First-principles data

Compound, Symmetry, Theory, Thermopower of the undoped material at 600 K with DOS-proportional scattering [uV/K], Seebeck coefficient at 600 K and an electron concentration of 10²⁰ cm⁻³ with a scattering rate proportional to the density of states [uV/K], "S (p = 10²⁰ cm⁻³, T = 600 K, τ⁻¹ ∝ DOS) [uV/K]"
Y2SiCl2, P-3m1, "Boltzmann transport with scattering in proportion to the density of states (r2SCAN's bands fitted to HSE06's, with spin-orbit coupling)", -262, -148, 208
UOI4, I4/m, scattering in proportion to the density of states in r2SCAN with spin-orbit coupling, 139, 162, 111